r²SCAN+rVV10 run on P63/mmc Zr(0001) on Im-3m Cr(111) finished: separation work = 3.89 J/m^2, minimum interfacial distance = 2.55 Å, CPD = 0.66 eV
r²SCAN+rVV10 run on 2D heterostructure PtSSe/MoSTe finished: binding energy Eb = 16.14 meV/Å^2, interlayer distance d = 3.737 Å, dipole-induced potential step at the interface = 0.115 eV